First-principles data

crystal	case	theory	remark	result
reaction Ru(tmm)* + O* → Ru* + CH2C(CH2)CH2O* on Ru(0001)	tmm: trimethylenemethane	harmonic transition-state theory on rev-vdW-DF2	this method missed its lab check on barriers; the saddle is only one stage's, and another may be higher; a much lower path may exist; DFT didn't follow the whole path	log10 of the forward rate constant in s⁻¹ at 200 °C, per site at unit coverages -9.3; log10 of the forward rate constant in s⁻¹ at 300 °C, per site at unit coverages -5.4; log10 of the forward rate constant in s⁻¹ at 400 °C, per site at unit coverages -2.6; log10 of the reverse rate constant in s⁻¹ at 300 °C, per site at unit coverages 3.0
SiH2F2* → SiHF2* + H* on Mo(111)	-	harmonic transition-state theory on r2SCAN+rVV10//rev-vdW-DF2	the same calculation in rev-vdW-DF2 missed its lab check on barriers; it probably has a faster way to split	log10(k1/s⁻¹), forward step, T = 200 °C 12.4; log10(k1/s⁻¹), forward step, T = 300 °C 12.6; log10(k1/s⁻¹), forward step, T = 400 °C 12.7; log10 of the reverse rate constant in s⁻¹ at 300 °C, per site at unit coverages 0.5; common logarithm of the reaction probability per molecule striking the surface from the gas at 300 °C 0.0